Compound	Case	Method	Remark	Result
amorphous Si$_3$N$_4$ with surface densities of 4.3 NH$_2$ and 4.3 NH per nm²	reaction CoCp(CO)2 → CoC7H5O2* (in which the surface's Si-N bond parts; CoCp(CO)2 = dicarbonyl(cyclopentadienyl)cobalt), supercell area 1.16 nm², p$_{gas}$ = 10 Pa	transition-state theory on ωB97M-V//r2SCAN+rVV10	r2SCAN+rVV10 missed its lab check on sticking probabilities; its edge-sharing tetrahedra may be unusually reactive; one patch of a glass that a learned potential made; the slab has a lower form; with estimated vibrations	common logarithm of the forward reaction rate coefficient (per second, from the adsorbed state) at 250 °C -5.9
model SiOCH surface (methylated a-SiO$_2$, 2.8 Si-CH$_3$ and 1.4 OH per nm²) bearing O-MoOCl$_3$* formed from O-H* and MoOCl$_4$ with release of HCl	reaction MoOCl3* + H2 → MoHCl3(OH)*, supercell area 1.45 nm², p$_{gas}$ = 10 Pa	transition-state theory on optB88-vdW//r2SCAN+rVV10	not checked against measurements; one patch of a glass that a learned potential made; the reference surface relaxed to a lower form; the slab may have a lower form; with estimated vibrations	common logarithm of the forward reaction rate coefficient (per second, from the adsorbed state) at 250 °C -10.2
pristine Ru(0001)	reaction [C3H8N]* + HfCp(NMe2)3 → NMe2* + [C3H8N]Hf(C5H5)(NMe2)2* (HfCp(NMe2)3 = (cyclopentadienyl)tris(dimethylamido)hafnium) at a full inhibitor layer of trimethylamine (bound by NMe3 → C3H8N* + ½ H2; 3.2 per nm²), less one molecule per cell,, supercell area 1.57 nm², p$_{gas}$ = 10 Pa	transition-state theory on optB88-vdW//r2SCAN+rVV10	not checked against measurements; an unconfirmed saddle; with estimated vibrations	common logarithm of the forward reaction rate coefficient (per second, from the adsorbed state) at 250 °C -8.9
amorphous Al$_2$O$_3$ surface with an OH density of 7.2 nm⁻²	reaction MoCl5 → MoCl4* + Cl* at a full inhibitor layer of 1,3-diisopropylimidazol-2-ylidene (bound by IiPr → IiPr*; 0.9 per nm²), supercell area 1.11 nm², p$_{gas}$ = 10 Pa	transition-state theory on optB88-vdW//r2SCAN+rVV10	not checked against measurements; from a constrained structure, not a true saddle; one patch of a glass that a learned potential made; the slab has a lower form; with estimated vibrations	common logarithm of the forward reaction rate coefficient (per second, from the adsorbed state) at 400 °C 3.8
amorphous HfO$_2$ surface with an OH density of 6.7 nm⁻²	reaction SiMe3(OMe) → SiMe3* + OMe* (with further changes of bonds; SiMe3(OMe) = methoxytrimethylsilane), supercell area 1.19 nm², p$_{gas}$ = 10 Pa	transition-state theory on HSE06-D3(BJ)//r2SCAN+rVV10	r2SCAN+rVV10 missed its lab check on sticking probabilities; a lower path may exist; one patch of a glass that a learned potential made; with estimated vibrations	common logarithm of the forward reaction rate coefficient (per second, from the adsorbed state) at 250 °C -2.4